LC-ωPBE run on •Ga≡N3 defect near the interface of SiO2 on polar-face GaN, 0.7 Å into the GaN from interface 1, the Ga face, (0001), of GaN against SiO2, total charge 0, reaction: among the atoms of Ga• + H2S, a step that breaks Ga-O, Ga-O and S-H and forms Ga-H and Ga-S (remark: one path at one site in one model; a more direct path may be much lower; the top is that of the reactants' approach, before the bond breaks; more than one step, with one saddle converged; not checked against measurements) finished: energy of the transition state with respect to the neutral dangling bond plus free H2S = 1.48 eV
rev-vdW-DF2 run on freestanding buckled arsenene monolayer with one adsorbed Al atom finished: favored charge state with the Fermi energy at the gap centre = 0.00 e
r²SCAN on r²SCAN+rVV10 geometries run on α-cristobalite SiO2(101) with 2.4 OSiMe3 and 2.4 OH per nm², C atom (in a molecule with no bond to the surface; bonded to 2 O and C) of intact adsorbed CF3COOH, coverage 0.61 per nm² (remark: one of several forms of this termination; at best metastable, as a reacted form is lower) finished: ground-state Bader charge of C = 1.76 e
RPBE on r²SCAN geometries run on Ta2C (P-3m1), Zr on Ta's site (remark: not checked against measurements) finished: heat of solution of zirconium (references: bulk Zr and bulk Ta) = 0.21 eV
RPBE//rev-vdW-DF2 run on Cl* on Si-terminated CoSi2(111) pre-covered with 9.9 Cl nm⁻², 1.12 nm² cell (remark: the same calculation in rev-vdW-DF2 missed its lab check on clean surfaces; the surface itself rearranges; the layer rearranges into a lower form than its reference; the layer has a lower arrangement that the search missed; may include a further rebuilding of the surface) finished: adsorption energy, with more negative values meaning stronger binding = -1.76 eV
r²SCAN+rVV10 run on hydroxylated monoclinic HfO2(-111), with 2.3 terminal OH, 2.3 bridging OH and 2.3 H2O per nm², N atom (in C6H18N3Sn; bonded to 2 C and Sn) of the adsorbed product of the step O-H* + Sn(NMe2)4 → O-Sn(NMe2)3* + HNMe2, coverage 0.76 per nm² (remark: the product may have lower forms) finished: r(N-C) = 1.45 Å, r(N-Sn) = 2.07 Å, vertical position with respect to the top non-H surface atom prior to adsorption = 2.5 Å
HISS run on missing N atom near the interface of a Si3N4 film on Si(001), 0.3 Å into the amorphous Si3N4 from interface 1 (remark: one site in one model; one charge is only metastable; the defect moves or rebonds away from this site; the carrier is trapped on other atoms nearby; the same calculation in HSE06 missed its lab check) finished: E(+1/0) − EV, with EV of Si = 4.29 eV
ωB97X-D3(BJ) run on the reactant complex of the gas-phase abstraction Al(CH3)3 + CF3 → Al(CH2)(CH3)2 + CHF3, doublet finished: interatomic distance R(C-H) for the bond cleaved during the reaction = 1.10 Å, Mayer bond order of the reaction's scissile C–H bond = 0.93, carbon–hydrogen distance for the bond that the reaction forms = 3.39 Å, MBO of the C–H bond that forms in the reaction = 0.00